Computed values

Al$_3$Nb in P6$_3$/mmc; DFT (LDA); density of states within about 0.2 eV of the Fermi level 0.542 states/eV per atom
B$_4$P$_3$Sb in Amm2, -0.75% strain applied along the [001] axis; DFT-PBEsol; energy relative to the unstrained cell 0.611 meV/atom; uniaxial stress, positive in tension -1.923 GPa
Au$_4$Bi$_4$SiSn in Pm; DFT-PBEsol; longitudinal speed of sound in a polycrystal 2.626 km/s; transverse speed of sound in a polycrystal 1.005 km/s; elastic Debye temperature 115.9 K
Br$_6$Cd$_2$Sr in P-62m; PBEsol+D3 (remark: doubtful); hole mass (harmonic mean over directions) 1.659 m_e
Y2Mn2FeCoGe4 in C222; TM (remark: doubtful: it includes the strain energy of another functional's geometry); energy of mixing from YMnFeGe2 and YMnCoGe2 in the I-4m2 structure 12.57 meV/atom
Ag$_2$C$_2$N$_2$OS in Pm; DFT (LDA); volume 15.6 Å³/atom
Cd$_2$Se$_5$Sn$_4$Te in P3m1, lattice fixed to that of Pb$_2$Sn$_4$Se$_5$Te; hybrid DFT (HSE06); computed band gap 0.70 eV
BeCd$_2$Hg$_3$Te$_6$ in P3m1; DFT-PBEsol; lowest optical phonon at the zone centre (negative if imaginary) 16.25 cm⁻¹
Fe$_4$GaZn in P-1; r2SCAN+rVV10; volume 12.1 Å³/atom
HfMgO$_3$ in R-3; RPA@r2SCAN; formation energy -3.43 eV/atom
Ga6P3NSb2 in Cm; hybrid DFT (HSE06); density of states within about 0.4 eV of the Fermi level 0.037 states/eV per atom
ScAu5 in P-62m; DFT (r2SCAN); lattice constant a 5.037 Å; lattice constant c 4.883 Å; density 15.94 g/cm³; mean distance to the nearest neighbour 2.882 Å